First-principles data

compound; case; method; remark; activation energy from the adsorbed state [eV]; ΔE‡ measured from the separated reactants [eV]; reverse activation barrier [eV]; overall barrier height (largest energy of any state relative to any preceding state) [eV]
a-SiO2 with a surface fluorine concentration of 4.1 at./nm²; etch step (*O)3SiF + CHF3(g) → (*O)2SiF2 + *OCHF2 (CHF3 breaking the Si-O back bond), at the Si that starts bonded to F at 1.56, O at 1.61, O at 1.62 and O at 1.64 Å, whose 1.64 Å bond breaks, 1.45 nm² cell; rev-vdW-DF2//r2SCAN+rVV10; "r2SCAN+rVV10 missed its lab check on barriers; a lower path may exist; one patch of a glass that a learned potential made; one site of one small amorphous model; the surface is metastable, as it has a lower form"; 2.71; 2.38; 3.67; 2.71